First-principles data

When MnMoF6 in P-1 is calculated with r2SCAN+U, the energy separation to the next valence band of the same spin is 0.11 eV.
We ran r2SCAN+rVV10 on Ba₂Se₄SrY in P2/m and found that its C46 is 16.5 GPa.
We ran DFT-r2SCAN on PdPt₉Zn₂ in P4/mmm and found that its small-sphere absorption in water over the 400–700 nm range is 15 μm²/μm³ and its small-sphere absorption in water over the 700–1350 nm range is 2.5 μm²/μm³.
When AgIn₂MnTe₄ in Fmm2 is calculated with r2SCAN+rVV10, the magnitude of m_s(Mn) with SOC is 4.34 μB and the net spin moment with SOC is 4.86 μB per formula unit.
When AgCl₇Fr₂ in I4/mmm is calculated with r2SCAN+rVV10 shifted to the HSE06 gap, the n(E ⊥ c) at 589 nm is 3.44 and the RI at 589 nm (along c) is 2.48.
When AgCl₆NaPb₂ in R3 is calculated with r2SCAN+rVV10 shifted to the HSE06 gap, the n(E ⊥ c) at 589 nm is 2.00 and the RI at 589 nm (along c) is 1.95.
We ran DFT-r2SCAN on AgAuPd₂ in R3m and found that its V_zz(Ag) is -2.93 ×10²¹ V/m² and its η_Q(Ag) is 0.00.
When LaNiRhSi₂ in I4̄m2 is calculated with DFT-HSE06, the theoretical electronic band gap is 0.00 eV.
When F₁₀NaSb₃ in P6₃ is calculated with DFT-r2SCAN, the distance between the nearest antimony and fluorine atoms is 1.94 Å and the distance between the nearest sodium and fluorine atoms is 2.31 Å.
We ran DFT-r2SCAN on La2NiAgC in P4/mmm and found that its small-sphere absorption in water over the 400–700 nm range is 24 μm²/μm³ and its small-sphere absorption in water over the 700–1350 nm range is 7.5 μm²/μm³.
We ran DFT-r2SCAN on BaCoGe₂Rh in I4̄m2 and found that its V_zz(Ba) is -11.9 ×10²¹ V/m², its η_Q(Ba) is 0.01, its Ba quadrupolar coupling magnitude is 68.0 MHz, its highest NQR transition frequency for Ba is 34.0 MHz, its V_zz(Co) is -2.31 ×10²¹ V/m² and its η_Q(Co) is 0.06.
When InLaSn₂ in P4/mmm is calculated with DFT-r2SCAN, the ħω_p is 6.09 eV, the rms band velocity at the Fermi level is 9.14 ×10⁵ m/s, the figure of merit ρ_0λ is 13.0 ×10⁻¹⁶ Ω m², the lowest Drude plasma frequency is 5.86 eV, the maximum Drude plasma frequency is 6.20 eV and the electrical resistivity times electron mean free path (ρ·λ) for transport along the best axis is 12.7 ×10⁻¹⁶ Ω m².
When La₂Pd₄SnZn₃ in P4̄m2 is calculated with DFT-r2SCAN, the theoretical band gap with SOC is 0.00 eV.
We ran r2SCAN+rVV10 on V3MoS8 in Cm and found that its site-projected magnetic moment of Mo is 0.04 μB.
When C₇H₅Cl₆OSb in P2₁/m is calculated with r2SCAN+rVV10, the O quadrupolar coupling magnitude is 7.53 MHz and the highest NQR transition frequency for O is 2.09 MHz.
We ran DFT-r2SCAN on Fe₂Ir₃Zn in P4/mmm and found that its distance between the nearest iron and iridium atoms is 2.57 Å and its distance between the nearest iridium and zinc atoms is 2.63 Å.
When SrMg2MnH8 in P-3m1 is calculated with DFT-r2SCAN, the Néel temperature is 13 K, the magnetic ordering temperature in the mean-field approximation is 18 K, the Curie–Weiss temperature is 4.8 K, the magnon bandwidth is 13 meV, the maximum spin-wave velocity is 3.5 km/s and the minimum spin-wave velocity is 2.1 km/s.
When GaS₂Sc₆Te₃ in C2/m is calculated with DFT-r2SCAN, the ρλ along the worst axis is 54.8 ×10⁻¹⁶ Ω m².
When BaSc(AsO4)2 in C2/m is calculated with DFT-r2SCAN, the g(E_F) is 0.36 per eV per atom.
We ran DFT-r2SCAN on Pa2O4S in R-3m and found that its electron density-of-states effective mass is 13 m_e, its N_c at 300 K is 1.1e+21 cm⁻³, its energy separation between the two lowest conduction bands is 0.04 eV, its hole eff. mass is 0.97 m_e, its valence-band density-of-states effective mass is 2.3 m_e and its valence band effective density of states N_v at 300 K is 8.5e+19 cm⁻³.
When CoScZnZr in F4̄3m is calculated with DFT-r2SCAN, the enthalpy of formation is -0.31 eV per atom.
We ran r2SCAN+U on Cr₃GaMn₂O₈ in R3̄m and found that its rigidity modulus is 70.1 GPa, its elastic modulus (E) is 187 GPa, its Poisson's ratio is 0.33, its ρ is 5.10 g/cm^3, its bulk modulus under hydrostatic loading is 187 GPa and its A^U is 0.56.
We ran DFT-r2SCAN on CaMgRh4 in F-43m and found that its unscreened Drude ħω_p is 4.93 eV, its lowest plasmon energy ħω_pl is 9.65 eV, its plasmonic quality factor −ε_1/ε_2 at 633 nm is 0.97, its solar absorptance of an opaque sample is 28 %, its visible light transmittance of a 10 nm film is 23 % and its mean imaginary dielectric constant ε₂ due to interband transitions at wavelengths of 800 to 2500 nm is 57.
We ran DFT-r2SCAN on KAuSn3 in I4mm and found that its g(E_F) is 0.40 per eV per atom.